* a free-standing (001) film of 6 cation layers cut from monoclinic (P21/c) ZrO2, with 1 H2O taken up on each face per 27 Å² cell: r2SCAN+rVV10 (remark: not checked against measurements; sensitive to the arrangement of H) absolute vacuum-level difference between the two surfaces 0.00 eV, Δ(E_vac − E_VBM) relative to the bare film (bulk VBM, mean of the two faces) -0.55 eV
* slab model of the antipolar orthorhombic Pbca HfO2 (211) surface (free-standing, 5 cation layers), hkl in the 10.0 × 5.2 × 5.0 Å cell setting, 4 H2O/89 Å² adsorbed on each face: PBEsol on r2SCAN+rVV10 geometries (remark: not checked against measurements; sensitive to the arrangement of H) absolute vacuum-level difference between the two surfaces 0.20 eV